Simulation summary

Calculations on the association complex formed by SnH₃Cl and AlH₃ in the gas phase before they exchange ligands to yield SnH₄ and AlH₂Cl (singlet state) with ωB97X-D3(BJ) yield a Sn-Cl distance (bond that the reaction breaks) of 2.40 Å, a Sn-Cl Mayer bond order (bond that the reaction breaks) of 0.72, a Al-H distance (bond that the reaction breaks) of 1.61 Å, a Al-H Mayer bond order (bond that the reaction breaks) of 0.84, a Sn-H distance (bond that the reaction forms) of 2.72 Å and a Sn-H Mayer bond order (bond that the reaction forms) of 0.10.